At the Eliashberg theory (on r2SCAN's linear response, with PBEsol's spin-orbit correction) level, HfTi2N3 (P-3m1) (spin-orbit: if heavy) shows a superconducting temperature by isotropic Eliashberg theory of 11.7 K, a superconducting temperature by anisotropic Eliashberg theory in r2SCAN, with any correction for spin-orbit coupling of 11.9 K, an electron-phonon coupling λ of 0.80, a logarithmic mean energy of the phonons that couple in r2SCAN, with any correction for spin-orbit coupling of 29.1 meV, a Sommerfeld coefficient γ in r2SCAN, with any correction for spin-orbit coupling of 9.13 mJ/(mol K²) and a London penetration depth without defects in r2SCAN, with any correction for spin-orbit coupling of 40 nm.

At the Boltzmann equation in PET-OMat, on a structure that the potential relaxed and DFT didn't level, HoCoO3 (P21/m) (temperature: 300) shows a mean lattice thermal conductivity at 300 K by the Boltzmann equation in a learned potential of 16.46 W/(m K), a lattice thermal conductivity in its best direction at 300 K by the Boltzmann equation in a learned potential of 22.32 W/(m K), a lattice thermal conductivity in its worst direction at 300 K by the Boltzmann equation in a learned potential of 5.96 W/(m K), a ratio of the best direction's lattice thermal conductivity to the worst's at 300 K by the Boltzmann equation in a learned potential of 3.75, a mean lattice thermal conductivity with one isotope of each element at 300 K by the Boltzmann equation in a learned potential of 16.47 W/(m K) and a mean width of the phonons, as a share of their frequency, at 300 K by the Boltzmann equation in a learned potential of 0.82 %.

According to Boltzmann transport at a constant relaxation time (r2SCAN's bands fitted to HSE06's, with spin-orbit coupling), Cu2HgSnTe4 (I-4) has a complexity factor with 10²⁰ holes per cm³ at 300 K of 1.6.

At the DFT (r2SCAN) level, Mg4RhPt6Si6 (Im-3m) shows a density of 9.96 g/cm³, an energy above competing phases of 1 meV/atom, a cohesive energy of 5.20 eV/atom and a states at Fermi level of 0.17 per eV per atom.